Task: estimate the r2SCAN-D4/SMD//B3LYP-D4 result for Si–N bond cleavage by aqueous OH⁻ in the silicon nitride cluster model SiF3-NHSiH3 (4 additional explicit water molecules, 1 M etchant, associative mechanism) (remark: this method missed its lab check).
Answer: Gibbs free energy of association of the separated reactants into the reactant complex at 25 °C 3.8 kJ mol⁻¹, ΔG for forming the first intermediate, an adduct, from the separate reactants at 25 °C -71.5 kJ mol⁻¹, relative free energy of the second transition structure (H transfer) at 25 °C, with the sum of the isolated reactants set to zero -26.0 kJ mol⁻¹, relative Gibbs energy of the adduct INT2 (25 °C, separated reactants as zero) -30.0 kJ mol⁻¹, Gibbs energy of the third reaction intermediate (adduct) minus the summed Gibbs energies of the individual reactants at 25 °C -40.5 kJ mol⁻¹ and product-complex free energy at 25 °C, referenced to the free reactants -95.3 kJ mol⁻¹

Task: estimate the PW6B95-D3(BJ)//ωB97X-D3(BJ) result for the gas-phase protolysis ScCp2Cl + HCOOH → Sc(HCOO)Cp2 + HCl (remark: the same calculation in ωB97M-V missed its lab check on transition metals' reaction enthalpies).
Answer: heat of reaction ΔH at 298 K -28.9 kJ mol⁻¹

Q: What does optB88-vdW//rev-vdW-DF2 give for NO adsorbed on the Si-terminated HfSi(210) surface (b < c < a) (remark: the same calculation in rev-vdW-DF2 missed its lab check)?
A: The adsorption energy (negative values indicate binding) is -3.38 eV and the ΔEf (vs. NH3(g), H2O(g), H2(g)) is 0.71 eV.

Task: estimate the r2SCAN result for Si replacing Al paired with the N vacancy in AlN (spin magnetic moments of 0 and 1 μB in charge states 0 and -1, respectively) (remark: such energies were too low in their lab check).
Answer: vertical absorption energy for exciting an electron from the defect at charge -1 to the conduction band 1.60 eV, vertical emission energy for radiative hole capture at charge state -1 3.30 eV and vertical absorption energy for exciting a valence band electron to the defect at charge 0 4.88 eV

Task: estimate the HSE06 result for Al_Se point defect in suspended monolayer 1T-PtSe2 (remark: such sites, shapes and spins missed their lab check).
Answer: total spin magnetization for charge state -1 0.0 Bohr magnetons, nearest-neighbor distance of the Al atom (to Pt) in the -1 charge state 2.34 Å and QB(Al) at q = -1 2.04 e

Task: estimate the r2SCAN result for a Si vacancy close to the interface of a Si0.5Ge0.5 epilayer pseudomorphically strained to Si(001) (depth in Si0.5Ge0.5 = 2.1 Å relative to interface 1, first-shell neighbours 1×Ge, 3×Si) (remark: one site in one model; the same calculation in HSE06 missed its lab check).
Answer: effective correlation energy U_eff at charge state -1 0.30 eV

Task: estimate the binary-encounter-Bethe (BEB) theory on G0W0 levels//ωB97X-D3(BJ) result for gaseous MoO2EtCl (name: chloro(ethyl)dioxomolybdenum) (remark: not checked against measurements).
Answer: total cross section for ionization by electron impact at 12 eV 0.132 Å², total cross section for ionization by electron impact at 15 eV 1.54 Å², total cross section for ionization by electron impact at 20 eV 5.22 Å², total cross section for ionization by electron impact at 30 eV 10.5 Å², total cross section for ionization by electron impact at 50 eV 15.1 Å² and total cross section for ionization by electron impact at 70 eV 16.3 Å²

Q: What does r2SCAN give for Ga at an Ta site in a-Ru37Ta37N26 (averaged over sites) (remark: not checked against measurements; a learned potential made the glass; only 2 sites gave a value; sites were chosen for an easy hop of the host's atom)?
A: The binding energy to a neighboring Ta vacancy (positive = attractive) is -0.22 eV, the vacancy-mediated migration barrier into an adjacent Ta vacancy is 0.29 eV and the ΔEa vs Ta self-diffusion, vacancy hop (barrier difference − binding) is -0.99 eV.

Task: estimate the RPBE//rev-vdW-DF2 result for the reaction Co(EtCp)2* + H* → Co(EtCp)* + EtCpH* on Co/Si-terminated CoSi2(110) (EtCpH: 1-ethylcyclopentadiene) (remark: this method puts whole depositions too far uphill).
Answer: ΔE_rxn (species adsorbed separately) -0.87 eV

Q: What does HSE06 on r2SCAN+rVV10 geometries give for wurtzite GaN with Be on 4.17% of the cation sites and Ti on 4.17% of the cation sites (stress-free, one quasi-random Ga44Be2Ti2N48 cell, lowest unconstrained path found for polarization reversal in 48 formula units)?
A: The calculated energy band gap (at the transition state) is 3.3 eV.

Task: estimate the r2SCAN result for an interstitial F atom in V2N [#162] (1 bar F2 atmosphere, in the absence of compound formation) (remark: not checked against measurements; beyond the dilute limit, so only a formal value).
Answer: log10 of the fluorine solubility (atoms per host atom) at 100 °C 4.2, log10 of the fluorine solubility (atoms per host atom) at 400 °C 0.1 and log10 of the fluorine solubility (atoms per host atom) at 800 °C -1.7

Task: estimate the G0W0@ωB97X-D3(BJ)//ωB97X-D3(BJ) result for gaseous GeEt4 (name: tetraethylgermane) (remark: not checked against measurements).
Answer: BE of occupied level 12 (levels counted from the highest, degeneracies grouped) 20.6 eV, BE of occupied level 13 (levels counted from the highest, degeneracies grouped) 23.8 eV and BE of occupied level 14 (levels counted from the highest, degeneracies grouped) 24.3 eV

Q: What does ωB97X-D3(BJ) give for the pre-reaction complex of the gas-phase protolysis BBr3 + (CH3)2NNH2 → BBr2NHN(CH3)2 + HBr (singlet state)?
A: The ΔS(298 K, 1 bar) relative to separated reactants is -191.5 J/(mol K) and the overall charge on the first reactant's atoms by Hirshfeld (stockholder) partitioning is -0.37 e.

Task: estimate the rev-vdW-DF2 result for SiCl3 adsorbed on Si-terminated Mo3Si(110) precovered with 5.9 Si per nm² (1.35 nm² cell).
Answer: nearest surface Mo distance from adsorbate Si 2.60 Å, shortest Si_ads–Si_surf distance 2.85 Å and r_max(Cl–Si), adsorbate-internal bonds 2.13 Å

Q: What does r2SCAN give for a Ga atom (neighbours O at 1.79, 1.82, 1.84 and 1.90 Å; nearest metal In at 2.83 Å; 2.52 Å from the defect) at an O vacancy (charge +2; the missing O was bonded to 2 In, 1 Ga and 1 Zn; nearest metals Zn at 2.0 Å, Ga at 2.5 Å, In at 2.6 Å, In at 2.7 Å and Ga at 2.8 Å) in In-Ga-Zn oxide (amorphous, 2:1:2 metal atomic ratio) (remark: such values missed their lab check; a learned potential made the glass)?
A: The ⁷¹Ga quadrupolar coupling constant C_Q is 18.1 MHz and the asymmetry parameter of the nuclear quadrupole interaction is 0.85.

Task: estimate the r2SCAN result for Mo2C [#60] (ζ-Fe2N-type, a shortest and b longest, slip plane (010), shear direction [001], other stresses zero).
Answer: lowest q = 0 optic-mode frequency at shear strain γ = 14% (negative for an unstable mode) 3.27 THz and lowest q = 0 optic-mode frequency at shear strain γ = 17.5% (negative for an unstable mode) 2.90 THz

Task: estimate the LAK on r2SCAN geometries result for an O atom (neighbours In at 2.05 Å (which has 5 O), In at 2.06 Å (5 O), In at 2.16 Å (6 O); 2.6 Å from the defect) at an O vacancy (charge +2; the missing O was bonded to 4 In; nearest metals In at 2.3 Å, In at 2.4 Å, In at 2.5 Å, In at 2.8 Å and In at 3.0 Å) in a-InGaO (In:Ga = 2:1) (remark: such values missed their lab check; a learned potential made the glass).
Answer: C_Q(¹⁷O) 4.01 MHz and asymmetry parameter of the nuclear quadrupole interaction 0.79

Task: estimate the PBE0-D3(BJ)//ωB97X-D3(BJ) result for the post-reaction complex of the gas-phase protolysis V(N(CH3)2)4 + CH3OH → V(N(CH3)2)3(CH3O) + HN(CH3)2 (calculated as a doublet) (remark: not checked against measurements).
Answer: enthalpy minus the summed enthalpies of the isolated reactants, all at 298 K -48.8 kJ mol⁻¹

Q: What does r2SCAN with semicore states give for an O atom (bonded to 2 Ga and 1 Zn at 1.84 to 1.92 Å) in a-GaZnO (Ga:Zn = 5:1) (sample 5, generated by quenching, no defect introduced) (remark: such values missed their lab check; a learned potential made the glass)?
A: The C_Q(¹⁷O) is 4.78 MHz.

Q: What does HSE06-D3(BJ)//r2SCAN+rVV10 give for the reaction Hf* + 4 F* + 2 THF(g) → Hf vacancy + HfF4(THF)2(g) at a top Hf atom (originally bonded to 6 F; already out on the surface, 6.3 Å from its lattice site) on F-covered monoclinic HfO2(-111), 18.3 F atoms/nm² (with surface reconstruction, 1.31 nm² surface cell) (remark: not checked against measurements; the surface has many rebuilt forms, and lower ones may exist; the surface is metastable, as it has a lower form)?
A: The overall reaction energy per atom removed is 0.67 eV.

Task: estimate the harmonic transition-state theory on RPBE//rev-vdW-DF2 result for the reaction Cu(hfac)2* + O* → Cu(hfac)* + CF3C(O)2CHC(CF3)O* on Cu(111) (hfac: hexafluoroacetylacetonate) (remark: only an estimate, as no saddle converged).
Answer: log₁₀(k1/s⁻¹), forward step, per site with θ = 1 for each adsorbed reactant, T = 200 °C -6.8, log₁₀(k1/s⁻¹), forward step, per site with θ = 1 for each adsorbed reactant, T = 300 °C -3.6, log₁₀(k1/s⁻¹), forward step, per site with θ = 1 for each adsorbed reactant, T = 400 °C -1.3 and log10 of the reverse reaction rate per site in s⁻¹ at unit coverages and 300 °C -0.9

Q: What does RPBE//rev-vdW-DF2 give for the reaction Rh(C2H4)2(Cp)* → Rh(cyclo[CCHCHCHCH])(C2H4)2* + H* on Rh(211) precovered with 7.9 O per nm² (lateral cell area: 1.78 nm²) (remark: the barrier may be too high, as the path starts above the reactants' lowest state; the clean surface was searched harder than the layer; the clean surface's value is doubtful)?
A: The transition-state energy relative to that on the clean surface, both referenced to the gas phase is 2.97 eV.

Q: What does rev-vdW-DF2 give for an ordered monolayer of the thiol C11H25NS (R-SH → RS* + H*, R = 11-aminoundecyl, H* on a surface anion) on bare (001) surface of the monoclinic polymorph of WO3 (coverage 1.84 molecules nm⁻², 1 per surface cell) (remark: this kind of calculation missed its lab check; such tilts were far too large; protons moved, so the layer isn't quite the equation's product)?
A: The off-normal tilt of the molecular chains is 71 °.

Task: estimate the ωB97M-V//ωB97X-D3(BJ) result for the gas-phase conversion of SiHCl3 to SiCl3OC(CH3)(O) via protonolysis by CH3C(O)OH with release of H2.
Answer: heat of reaction ΔH at 298 K -78.9 kJ mol⁻¹, Gibbs free energy of the products relative to the reactants at 100 °C and 1 bar -59.7 kJ mol⁻¹, Gibbs free energy of the products relative to the reactants at 200 °C and 1 bar -54.5 kJ mol⁻¹, Gibbs free energy of the products relative to the reactants at 300 °C and 1 bar -49.6 kJ mol⁻¹ and Gibbs free energy of the products relative to the reactants at 400 °C and 1 bar -44.9 kJ mol⁻¹